pseudomorphic Pt on Zr(0001) by DFT (PBEsol) (remark: the same calculation in r2SCAN+rVV10 missed its lab check on wetting) -> energy per atom to add ML 1, referenced to strain-free bulk metal (negative if wetting) -1.02 eV, energy change per atom on transferring metal from its unstrained bulk to monolayer 2 1.03 eV, energy change per atom on transferring metal from its unstrained bulk to monolayer 3 0.47 eV, excess surface energy of the monolayer-covered substrate over the bare substrate, bulk-metal reference -1.87 J m⁻², energy per atom to bury the first monolayer beneath the top substrate layer -0.01 eV
pseudomorphic V film on Mo(110) by RPBE (remark: the same calculation in r2SCAN+rVV10 missed its lab check on wetting) -> energy per atom to add ML 1, referenced to strain-free bulk metal (negative if wetting) -0.18 eV, energy change per atom on transferring metal from its unstrained bulk to monolayer 2 -0.09 eV, energy change per atom on transferring metal from its unstrained bulk to monolayer 3 -0.03 eV, excess surface energy of the monolayer-covered substrate over the bare substrate, bulk-metal reference -0.40 J m⁻², average energy per atom to desorb the whole first monolayer as free atoms 5.01 eV, energy per atom to bury the first monolayer beneath the top substrate layer -0.16 eV
epitaxial Cu film lattice-matched in plane to the bare ZrN(100) substrate by DFT (PBEsol) (remark: the same calculation in r2SCAN+rVV10 missed its lab check on wetting) -> energy per atom to add ML 1, referenced to strain-free bulk metal (negative if wetting) 1.14 eV, energy change per atom on transferring metal from its unstrained bulk to monolayer 2 -0.42 eV, energy change per atom on transferring metal from its unstrained bulk to monolayer 3 0.33 eV, excess surface energy of the monolayer-covered substrate over the bare substrate, bulk-metal reference 1.75 J m⁻², average energy per atom to desorb the whole first monolayer as free atoms 2.93 eV
pseudomorphic V on fcc Co(100) by RPBE (remark: the same calculation in r2SCAN+rVV10 missed its lab check on wetting) -> energy per atom to add ML 1, referenced to strain-free bulk metal (negative if wetting) 0.20 eV, energy change per atom on transferring metal from its unstrained bulk to monolayer 2 -0.15 eV, energy change per atom on transferring metal from its unstrained bulk to monolayer 3 0.13 eV, excess surface energy of the monolayer-covered substrate over the bare substrate, bulk-metal reference 0.52 J m⁻², average energy per atom to desorb the whole first monolayer as free atoms 4.63 eV, energy per atom to bury the first monolayer beneath the top substrate layer -0.29 eV
pseudomorphic Cu on Co(0001) by DFT (PBEsol) (remark: the same calculation in r2SCAN+rVV10 missed its lab check on wetting) -> energy per atom to add ML 1, referenced to strain-free bulk metal (negative if wetting) -0.14 eV, energy change per atom on transferring metal from its unstrained bulk to monolayer 2 -0.01 eV, energy change per atom on transferring metal from its unstrained bulk to monolayer 3 0.01 eV, excess surface energy of the monolayer-covered substrate over the bare substrate, bulk-metal reference -0.43 J m⁻², average energy per atom to desorb the whole first monolayer as free atoms 4.22 eV, energy per atom to bury the first monolayer beneath the top substrate layer 0.47 eV
pseudomorphic Fe film on Zn(0001) by r²SCAN+rVV10 (remark: this method missed its lab check on wetting) -> energy per atom to add ML 1, referenced to strain-free bulk metal (negative if wetting) 0.99 eV, energy change per atom on transferring metal from its unstrained bulk to monolayer 2 -0.06 eV, energy change per atom on transferring metal from its unstrained bulk to monolayer 3 0.08 eV, excess surface energy of the monolayer-covered substrate over the bare substrate, bulk-metal reference 2.71 J m⁻², average energy per atom to desorb the whole first monolayer as free atoms 3.90 eV, energy per atom to bury the first monolayer beneath the top substrate layer -0.68 eV
pseudomorphic Fe film on Ru(0001) by DFT (PBEsol) (remark: the same calculation in r2SCAN+rVV10 missed its lab check on wetting) -> energy per atom to add ML 1, referenced to strain-free bulk metal (negative if wetting) 0.21 eV, excess surface energy of the monolayer-covered substrate over the bare substrate, bulk-metal reference 0.53 J m⁻², average energy per atom to desorb the whole first monolayer as free atoms 5.45 eV, energy per atom to bury the first monolayer beneath the top substrate layer 0.07 eV
pseudomorphic iridium on a bare WC (0001) surface terminated by tungsten by rev-vdW-DF2 (remark: the same calculation in r2SCAN+rVV10 missed its lab check on wetting) -> energy per atom to add ML 1, referenced to strain-free bulk metal (negative if wetting) -0.88 eV, energy change per atom on transferring metal from its unstrained bulk to monolayer 2 0.61 eV, energy change per atom on transferring metal from its unstrained bulk to monolayer 3 0.18 eV, excess surface energy of the monolayer-covered substrate over the bare substrate, bulk-metal reference -1.93 J m⁻², average energy per atom to desorb the whole first monolayer as free atoms 8.59 eV